DFT results

Within r2SCAN+rVV10, a surface F atom (bonded to 2 Hf; 1.6 Å below the adsorbate-free surface's top heavy atom) beside intact adsorbed WF6 on amorphous HfO2 with 6.7 F atoms/nm² (coverage 0.84 per nm²) (remark: one small patch, and a learned potential made the glass; the surface is metastable, as it has a lower form; a bond of the surface opens) is found to have a smallest bonded F–Hf distance of 2.10 Å and a longest F-Hf bond distance of 2.14 Å.